When Ga4Al4NAs7 [R3m, rhombohedral] is calculated with PET-OMat-S (machine-learned potential), the incompressibility is 66 GPa.

We ran DFT-r2SCAN on intermetallic Au2CuAg2Sn [R3m, rhombohedral] and found that its heat of formation is 0.12 eV atom⁻¹.

We ran DFT-HSE06 on ZnSbS [Pmn2_1, orthorhombic] (remark: doubtful: it includes the strain energy of another functional's geometry) and found that its heat of formation is -0.30 eV atom⁻¹.

We ran vdW-DF on Ta3GeC [Cmcm, orthorhombic] and found that its density of states within about 0.2 eV of the Fermi energy is 0.388 states/eV per atom.

We ran PET-MAD-S 1.6 (machine-learned potential) on CdHgSTe [Pmm2] (+1.6% biaxial strain in the (001) plane) and found that its volume is 30.4 Å³/atom.

We ran DFT-PBEsol on intermetallic SrPb2Bi [P4/mmm, tetragonal] (+1.6% biaxial strain in the (110) plane) (remark: without LO-TO splitting) and found that its highest optical phonon frequency at Γ is 128 1/cm.

When the cesium lead antimonide CsPbSb [P6_3mc, hexagonal] is calculated with MGGAC, the electron band mass is 0.29 m_0.

When ZrGeSb [P4/nmm, tetragonal] (+2% uniaxial strain along [001]) is calculated with SevenNet-l3i5 (machine-learned potential) (remark: without LO-TO splitting), the highest optical phonon frequency at Γ is 168 1/cm.